* C2Te2F6 (P2_1/c), (100)-oriented surface: r2SCAN+D4 surface energy σ 0.07 J/m^2
* K2WSe4 (Pnma), (010)-oriented surface: r2SCAN+rVV10 surface energy σ 0.23 J/m^2
* RbAuO2 (Cmcm), (110)-oriented surface: DFT (r2SCAN) surface energy σ 0.18 J/m^2
* ilmenite-type CuVO3 (R-3), (10-11) surface: DFT (r2SCAN) surface energy σ 0.78 J/m^2
* Ag2SiS3 (P2_1/c), (10-1)-oriented surface: DFT (r2SCAN) (remark: perhaps lowered by a distortion) surface energy σ 0.30 J/m^2
* CoGaSn (Pnma), (001) surface: DFT (r2SCAN) surface energy σ 1.06 J/m^2
* NaAu4F5 (I4/m), (110)-oriented surface: r2SCAN+rVV10 (remark: perhaps lowered by a distortion) surface energy σ 0.34 J/m^2
* half-Heusler TiRhSb (F-43m), (100)-oriented surface: DFT (r2SCAN) surface energy σ 1.81 J/m^2